DFT results

Task: estimate the PBE0-D3(BJ)/SMD//B3LYP-D4 with 12 explicit outer waters result for the aqueous equilibrium [Mn(H2O)6]²⁺ + C6H5O7³⁻ ⇌ [Mn(C6H5O7)(H2O)4]⁻ + 2 H2O (ligand, in any protonation state: citrate) (remark: the same calculation in ωB97M-V/SMD missed its lab check; the method's mean absolute error on like measurements is 2.2 log units).
Answer: log10 of the binding constant at 25 °C 10.5

Q: What does ωB97X-D3(BJ) give for the saddle point of the gas-phase MoO2Br2 + c-(CH2SiH2CH2SiH2) → MoO2(CH2SiH2CH2SiH2Br)Br reaction (singlet path; second reactant: a molecular model of a carbosilane ring of two Si; surface modeled: a low-k organosilicate)?
A: The Mo-Br distance (breaking bond) is 2.59 Å, the Mo-Br Mayer bond order (breaking bond) is 0.73, the Si-C distance (breaking bond) is 2.31 Å, the Si-C Mayer bond order (breaking bond) is 0.35, the Mo-C distance (forming bond) is 2.27 Å and the Mo-C Mayer bond order (forming bond) is 0.71.

Q: What does r2SCAN+rVV10 give for the etch step (*O)Si(OH)3 + H2O(g) + H2O(g) → *OH + H2O(g) + Si(OH)4(g) (H2O breaking the last Si-O back bond, with a second H2O as the proton's relay; once the site has reacted with 1 H2O) on a-SiO2 with 4.1 OH/nm² (four-coordinate silicon site, initial bond distances to oxygen 1.61, 1.62, 1.63 and 1.64 Å, 1.45 nm² cell) (remark: one patch of a glass that a learned potential made; one site of one small amorphous model; the surface is metastable, as it has a lower form)?
A: The Bader charge of the reacting Si atom at the transition state is 3.33 e.

Q: What does transition-state theory on r2SCAN+rVV10 give for the reaction C6H11O* + H* → C6H12O at a full inhibitor layer of 3-hexyne (bound by hexyne + H* → C6H11*; 2.7 per nm²) on a-TiO2 (4.1 OH/nm²) (1.46 nm² supercell) (remark: this method missed its lab check on layers' densities and losses; one patch of a glass that a learned potential made)?
A: The log10 of the rate constant of desorption of the gaseous product in s⁻¹ (250 °C) is 6.5.

Task: estimate the r2SCAN+rVV10//rev-vdW-DF2 result for the SiCl adlayer on Mo/Si-terminated t-MoSi2(110) (surface cell area 1.25 nm²) (remark: not checked against measurements).
Answer: mean formation energy per adsorbate (0.8 per nm², against SiH4(g), HCl(g) and H2(g)) -1.62 eV, mean formation energy per adsorbate (3.2 per nm², against SiH4(g), HCl(g) and H2(g)) -1.55 eV, mean formation energy per adsorbate (5.6 per nm², against SiH4(g), HCl(g) and H2(g)) -1.57 eV, mean formation energy per adsorbate (7.2 per nm², against SiH4(g), HCl(g) and H2(g)) -1.53 eV and mean formation energy per adsorbate (8.0 per nm², against SiH4(g), HCl(g) and H2(g)) -1.47 eV

Q: What does r2SCAN+rVV10//rev-vdW-DF2 give for Al(CH3)Br* → AlBr* + CH3* on Al-terminated γ-TiAl(110) (remark: the same calculation in rev-vdW-DF2 missed its lab check; the slab's lower magnetic state isn't used)?
A: The activation barrier from the adsorbed reactant is 0.42 eV.

Q: What does transition-state theory on HSE06-D3(BJ)//r2SCAN+rVV10 give for the reaction N-Hf(NEtMe)3* + NH3 + NH3 → N-Hf(NH2)(NEtMe)2* + HNEtMe + NH3 (co-reactant's ligand exchange; following N-H* + Hf(NEtMe)4 → N-Hf(NEtMe)3* + HNEtMe; the grafted Hf is bonded to one NH and one NH2 of the surface) on β-Si3N4(0001) with 6.0 NH2 and 6.0 NH per nm² (1.50 nm² cell) (remark: r2SCAN+rVV10 missed its lab check on barriers; the products lie above the transition state)?
A: The log10 of the rate constant of crossing the barrier in s⁻¹ (from the adsorbed state, 100 °C) is 1.0, the log10 of the rate constant of crossing the barrier in s⁻¹ (from the adsorbed state, 200 °C) is 3.3, the log10 of the rate constant of crossing the barrier in s⁻¹ (from the adsorbed state, 300 °C) is 4.7 and the log10 of the rate constant of crossing the barrier in s⁻¹ (from the adsorbed state, 400 °C) is 5.8.

Task: estimate the HSE06 result for free-standing InSe monolayer with Na at the In site (remark: the defect holds the carrier little better than the perfect sheet does; the same atoms are lower as another defect; one charge is never the lowest in HSE06 (negative U); such values missed their lab check).
Answer: transition level above valence band (+1/0) -0.19 eV, transition level below conduction band (+1/0) 2.46 eV and transition level relative to the vacuum level (+1/0) -6.62 eV